GGA-PBEsol predicts that hexagonal ZnSe (+1% biaxial strain in the (0001) plane) has a strain energy of 1.620 meV/atom and a direction-averaged in-plane stress σ_ip (positive for tension) of 1.283 GPa.
PET-OMAD-S (machine-learned potential) predicts that Fe3RuC4 in R3, rhombohedral (-2.25% biaxial strain in the (11-20) plane, other dimensions held) has a strain energy of 16.21 meV/atom and a direction-averaged in-plane stress σ_ip (positive for tension) of -14.32 GPa.
PET-MAD-S 1.6 (machine-learned potential) predicts that a two-dimensional structure of TaHf2S2Se4 (+0.75% biaxial strain in its plane) has a strain energy of 1.191 meV/atom and a mean in-plane stress (σ_xx + σ_yy)/2 (negative in compression) of 0.651 N/m.
DFT-LDA predicts that MgO2 in R-3m (+5.4% shear strain between [1-100] and [0001]) has a strain energy of 5.129 meV/atom and a shear stress of 3.133 GPa.
MACE-MPA-0 (machine-learned potential) predicts that Ru2SrBaO6 in Amm2, orthorhombic (+1.2% biaxial strain in the (001) plane) has a strain energy of 2.982 meV/atom and a direction-averaged in-plane stress σ_ip (positive for tension) of 3.016 GPa.
EAM (force field) predicts that L11 PtPd (+1.5% shear strain between [11-20] and [0001]) has a strain energy of 0.580 meV/atom and a shear stress of 0.834 GPa.
CHGNet 0.3.0 (machine-learned potential) gives WHfO5 in Pm, monoclinic (+1.5% biaxial strain in the (100) plane) a strain energy of 5.274 meV/atom and a direction-averaged in-plane stress σ_ip (positive for tension) of 4.116 GPa.
Tersoff (force field) predicts that GeSi5 in Imm2, orthorhombic (+3.6% shear strain between [100] and [001]) has a strain energy of 5.709 meV/atom and a shear stress of 2.489 GPa.
PET-MAD-S 1.6 (machine-learned potential) predicts that InPd5As in P4/mmm, tetragonal (+1.5% biaxial strain in the (001) plane) has a strain energy of 4.305 meV/atom and a direction-averaged in-plane stress σ_ip (positive for tension) of 2.734 GPa.
PET-OMat-S (machine-learned potential) predicts that InAl5Sb6 in P31m, trigonal (+2% biaxial strain in the (0001) plane, other dimensions held) has a strain energy of 8.406 meV/atom and a direction-averaged in-plane stress σ_ip (positive for tension) of 2.079 GPa.
GFN1-xTB (tight binding) gives InAs (+2.4% biaxial strain in the (111) plane) a strain energy of 7.618 meV/atom and a direction-averaged in-plane stress σ_ip (positive for tension) of 1.825 GPa.
MACE-MPA-0 (machine-learned potential) predicts that NbTaHfN3 in Cm, monoclinic (+1.12% shear strain between [001] and [010]) has a strain energy of 0.727 meV/atom and a shear stress of 1.879 GPa.
PBEsol+D3(BJ) predicts that Al3InO6 in R3, rhombohedral (-1% biaxial strain in the (0001) plane) has a strain energy of 2.982 meV/atom and a direction-averaged in-plane stress σ_ip (positive for tension) of -5.168 GPa.
PET-OMat-S+D3(BJ) (machine-learned potential) predicts that InGaAs2 in P3m1 (-0.75% biaxial strain in the (11-20) plane) has a strain energy of 0.925 meV/atom and a direction-averaged in-plane stress σ_ip (positive for tension) of -0.805 GPa.
EAM (force field) gives Fe2Co3PdNi2 in Pmm2 (+3.6% shear strain between [001] and [010]) a strain energy of 4.600 meV/atom and a shear stress of 3.495 GPa.
ADP (force field) gives Nb3Zr in Cmmm, orthorhombic (+1.2% biaxial strain in the (001) plane) (remark: doubtful: it relaxed to a cell whose proportions differ from the given one's by over 8%) a strain energy of 3.540 meV/atom and a direction-averaged in-plane stress σ_ip (positive for tension) of 2.457 GPa.
PET-OMAD-S (machine-learned potential) predicts that AlGa2Sb3 in I-4m2, tetragonal (+0.75% shear strain between [110] and [001]) has a strain energy of 0.189 meV/atom and a shear stress of 0.274 GPa.
PET-MAD-S 1.6 (machine-learned potential) predicts that GeSi3 in Fmm2, orthorhombic (-1% biaxial strain in the (100) plane) has a strain energy of 2.149 meV/atom and a direction-averaged in-plane stress σ_ip (positive for tension) of -1.573 GPa.
GGA-PBEsol predicts that GeSi3C4 in P3m1, trigonal (-0.5% biaxial strain in the (0001) plane) has a strain energy of 1.055 meV/atom and a direction-averaged in-plane stress σ_ip (positive for tension) of -2.919 GPa.
CHGNet 0.3.0 (machine-learned potential) predicts that SrTiO3 in P63/mmc (+3.6% biaxial strain in the (0001) plane) has a strain energy of 24.37 meV/atom and a direction-averaged in-plane stress σ_ip (positive for tension) of 8.371 GPa.
GGA-PBEsol predicts that NaCl-type SnS (+2% biaxial strain in the (001) plane, other dimensions held) has a strain energy of 8.553 meV/atom and a direction-averaged in-plane stress σ_ip (positive for tension) of 3.007 GPa.
MACE-MPA-0 (machine-learned potential) predicts that MoWN2 in Cc, monoclinic (-3% biaxial strain in the (001) plane, other dimensions held) (remark: doubtful) has a strain energy of 67.94 meV/atom and a direction-averaged in-plane stress σ_ip (positive for tension) of -40.28 GPa.
GFN1-xTB (tight binding) gives SiGe in Pmma, orthorhombic (+1% biaxial strain in the (001) plane, other dimensions held) a strain energy of 2.439 meV/atom and a direction-averaged in-plane stress σ_ip (positive for tension) of 1.647 GPa.
PBE+D4 predicts that Ga2In2SSe3 in P3m1, trigonal (-1% biaxial strain in the (0001) plane) has a strain energy of 1.619 meV/atom and a direction-averaged in-plane stress σ_ip (positive for tension) of -1.034 GPa.